DFT results

We ran HSE06 on r²SCAN geometries on a Zn atom (bonded to 4 O; 3.74 Å from the defect) at an O vacancy (charge 0; the missing O was bonded to 1 In, 1 Ga and 1 Zn; nearest metals In at 1.4 Å, Ga at 1.4 Å, Zn at 2.6 Å, Zn at 3.4 Å and Zn at 3.5 Å) in low-density amorphous InGaZnO₄ (5.24 g/cm³) (remark: such values missed their lab check; a learned potential made the glass) and found that its ⁶⁷Zn NQCC (C_Q) is -17.8 MHz.